First-principles data

* PdCaSb2O6 in #146, lattice fixed to that of CaPdBi2O6: HISS computed minimum direct energy gap 2.633 eV
* 1T-tin(IV) selenide: r²SCAN+D3(BJ)-ATM computed minimum direct energy gap 1.467 eV [measured: smallest direct gap 1.62 eV (CdI2 type (C6), direct transition, optical absorption)]
* TiHf3S5Se3 in P3m1: GGA-PBEsol (remark: doubtful: the gap is so narrow that the bands may be crossed or inverted) computed minimum direct energy gap 0.162 eV
* ordered Ga0.5Al0.5Sb in #156, ε_[0001] = +2%, uniaxial: HSE06 computed minimum direct energy gap 0.794 eV, energy difference ΔE with respect to the unstrained lattice 3.973 meV per atom, axial stress under uniaxial loading (tensile positive) 2.163 GPa
* GaLuO3 in #74: HSE06 computed minimum direct energy gap 5.341 eV
* AgYSr2Te4 in #10: DD-RSH-CAM computed minimum direct energy gap 1.732 eV
* SbNS2Cl6 in #71, pressure: 0.5 GPa: mTASK computed minimum direct energy gap 2.746 eV
* B5N3PAs in #44, pressure: 6 GPa: HSE06 computed minimum direct energy gap 1.236 eV